Formula	Symmetry	Theory	Remark	Result
V4Pd3Pt	Fmm2	MACE-MPA-0 (machine-learned potential)	-	isotropic shear modulus μ (Hill approximation) 56.23 GPa; Young's modulus (Voigt–Reuss–Hill average) 151.9 GPa; polycrystalline Poisson's ratio ν (Hill average) 0.351; speed of sound (longitudinal, polycrystalline) 4.840 km s⁻¹; vt (polycrystal) 2.320 km s⁻¹; Debye temperature from elastic wave velocities 320.2 K
LiRuC2O6	R-3	rMS-RPBEl	doubtful: it includes the strain energy of another functional's geometry	formation energy per atom -1.19 eV per atom